Calculated properties

Within r²SCAN, Sn₅Al₂Ca₄ (P2/m, No. 10) is found to have a resistivity times mean free path along worst axis of 42.4 ×10⁻¹⁶ Ω m².
RuZr₆Te₂ (P6̄2m, No. 189) was studied in r²SCAN, where its resistivity times mean free path along worst axis equals 41.5 ×10⁻¹⁶ Ω m².
Sn₄Pb₃Ce₃ (Cmmm, No. 65) was studied in r²SCAN, where its resistivity times mean free path along worst axis equals 33.5 ×10⁻¹⁶ Ω m² and its spin polarisation of current equals 1 %.
Within r²SCAN, Au₂Ca₅ (C2/c, No. 15) is found to have a resistivity times mean free path along worst axis of 24.5 ×10⁻¹⁶ Ω m².